Simulation summary

Crystal	Symmetry	Case	Theory	Remark	Result
amorphous SiO$_{2}$ surface with a coverage of 4.1 OH/nm²	-	etch step (*O)2SiF2 + H2O(g) + H2O(g) → (*O)SiF2(OH) + *OH + H2O(g) (H2O breaking the Si-O back bond, with a second H2O as the proton's relay; once the site has reacted with 1 HF), attack on the 1.61 Å bond of the Si with pre-reaction bonds to F (1.57, 1.58 Å) and O (1.60, 1.61 Å), in a cell of 1.45 nm²	HSE06-D3(BJ)//r²SCAN+rVV10 with a CCSD(T) cluster correction	r2SCAN+rVV10 missed its lab check on barriers; one patch of a glass that a learned potential made; one site of one small amorphous model; the surface is metastable, as it has a lower form	forward barrier from the adsorbed state 1.15 eV; energy of the transition state with respect to the infinitely separated reactants -0.21 eV; overall reaction barrier, taken as the greatest climb from any state to a later one on the energy profile including desorption 1.15 eV
substitutional F at the O site in a-InGaZnO with In:Ga:Zn = 1:4:1	-	site-averaged, Fermi level at the conduction band minimum (n-type limit), ½F$_{2}$ and ½O$_{2}$ references	r²SCAN	a learned potential made the glass; not checked against measurements	defect formation energy E^f[X^q] for q = +1 -0.63 eV
amorphous InGaZnO$_{4}$ (6.9 OH/nm²)	-	etch step *In + *OH + HI(g) → *In-I + H2O(g) (HI turning OH into H2O, with its I going to In), surface area of 1.16 nm² per cell	HSE06-D3(BJ)//r²SCAN+rVV10	not checked against measurements; one patch of a glass that a learned potential made; the surface is metastable, as it has a lower form	energy of adsorption before the reaction step (negative if bound) -0.55 eV; overall reaction energy, separated reactants to separated products -1.43 eV; energy of reaction at the most favorable site found, from isolated reactants to desorbed products -1.59 eV; energy of the adsorbed product state with respect to the separated reactants -1.90 eV
SrCd$_{2}$	Imma, orthorhombic	relaxed using the r2SCAN functional, a the shortest axis and c the longest	HSE06	-	average carrier speed at the Fermi level 6.77 ×10⁵ m/s